At the vdW-DF-C09 level, Rb2Al2PbSn (P4mm) shows an atomic volume of 32.0 A^3/atom.
At the r2SCAN+D3(BJ) level, SiBiSe<sub>3</sub> (#148) shows a ΔH<sub>f</sub> of -0.48 eV/atom.